Simulation summary

Task: estimate the r²SCAN result for a neutral gold vacancy defect (next to 4 Au, 3 Cu and 5 Pd) in monoclinic CuAu₄Pd₃ in C2/m, no. 12 (32-atom host supercell).
Answer: average outward breathing displacement of the defect's nearest neighbours -0.050 Å and largest atomic shift in the host crystal 0.098 Å

Q: What does r²SCAN give for a neutral Sb-on-In antisite (next to 3 As and 1 Sb) in In2Al6AsSb7 in P3m1 (48-atom cell)?
A: The average outward breathing displacement of the defect's nearest neighbours is 0.133 Å and the largest atomic shift in the host crystal is 0.156 Å.

Q: What does r²SCAN give for a neutral scandium antisite on the indium site in orthorhombic InSc₂N₃ in Pmmm, no. 47 (48-atom host supercell)?
A: The average outward breathing displacement of the defect's nearest neighbours is -0.050 Å and the largest atomic shift in the host crystal is 0.069 Å.

Q: What does r²SCAN give for a neutral silicon vacancy defect (site 2 of 6) in monoclinic ordered Sn₀.₄Si₀.₆ in Cm, no. 8 (30-atom host supercell) (remark: doubtful: a label or description may not fit the structure that was computed)?
A: The average outward breathing displacement of the defect's nearest neighbours is -0.460 Å.

Q: What does r²SCAN give for a neutral H vacancy in LiBaOH in P4/nmm (32-atom cell)?
A: The average outward breathing displacement of the defect's nearest neighbours is 0.068 Å and the largest atomic shift in the host crystal is 0.068 Å.

Q: What does r²SCAN give for a neutral tungsten vacancy defect in cubic AlWTi₂ in Fm3̄m, no. 225 (32-atom host supercell)?
A: The average outward breathing displacement of the defect's nearest neighbours is -0.060 Å and the largest atomic shift in the host crystal is 0.082 Å.

Task: estimate the PBEsol result for a neutral silicon vacancy defect in tetragonal MnMgSi in P4/nmm, no. 129 (24-atom host supercell).
Answer: average outward breathing displacement of the defect's nearest neighbours -0.034 Å and largest atomic shift in the host crystal 0.043 Å

Task: estimate the r²SCAN result for a neutral lithium vacancy defect (4-fold site) in anticotunnite Li₂S (48-atom host supercell).
Answer: average outward breathing displacement of the defect's nearest neighbours 0.073 Å and largest atomic shift in the host crystal 0.303 Å

Q: What does r²SCAN give for a neutral yttrium vacancy defect in tetragonal Co₄YBaP₄ in P4/mmm, no. 123 (40-atom host supercell)?
A: The average outward breathing displacement of the defect's nearest neighbours is -0.012 Å and the largest atomic shift in the host crystal is 0.052 Å.

Task: estimate the r²SCAN result for a neutral hafnium vacancy defect in monoclinic NiNbHfSi₂ in C2/m, no. 12 (30-atom host supercell).
Answer: average outward breathing displacement of the defect's nearest neighbours -0.030 Å and largest atomic shift in the host crystal 0.179 Å

Task: estimate the r2SCAN+D3(BJ) result for a neutral molybdenum antisite on the tungsten site (next to 5 S and 1 Te) in monoclinic MoWS₃Te in Pm, no. 6 (24-atom host supercell).
Answer: average outward breathing displacement of the defect's nearest neighbours 0.002 Å and largest atomic shift in the host crystal 0.008 Å

Q: What does r2SCAN+D3(BJ) give for a neutral Se-on-Sn antisite in SnGeSSe3 in C2/m (24-atom cell)?
A: The average outward breathing displacement of the defect's nearest neighbours is -0.016 Å and the largest atomic shift in the host crystal is 0.077 Å.

Task: estimate the r2SCAN+rVV10 result for a neutral Te vacancy (site 2 of 4) in Ge3Sb2Se2Te4 in Cm (33-atom cell).
Answer: average outward breathing displacement of the defect's nearest neighbours -0.121 Å and largest atomic shift in the host crystal 0.350 Å

Task: estimate the r²SCAN result for a neutral phosphorus antisite on the ruthenium site in filled skutterudite Ru₄ThP₁₂ (34-atom host supercell).
Answer: average outward breathing displacement of the defect's nearest neighbours 0.074 Å and largest atomic shift in the host crystal 0.118 Å

Q: What does r²SCAN give for a neutral iron vacancy defect (next to 4 Fe and 4 Mn) in cubic AlFe₂Mn in F4̄3m, no. 216 (32-atom host supercell)?
A: The average outward breathing displacement of the defect's nearest neighbours is -0.167 Å and the largest atomic shift in the host crystal is 0.201 Å.

Q: What does r²SCAN give for a neutral zirconium antisite on the molybdenum site in tetragonal In₃MoZr₄ in P4/mmm, no. 123 (32-atom host supercell)?
A: The average outward breathing displacement of the defect's nearest neighbours is 0.111 Å and the largest atomic shift in the host crystal is 0.141 Å.